Simulation summary

amorphous Ga-Zn oxide (Ga:Zn = 1:1), Ga atom (bonded to 4 O at 1.84 to 1.89 Å) (the lower in coupling of 2 such), defect-free, quenched sample 4 by r²SCAN with semicore states (remark: such values missed their lab check; a learned potential made the glass) -> ⁷¹Ga NMR quadrupolar coupling parameter C_Q -11.4 MHz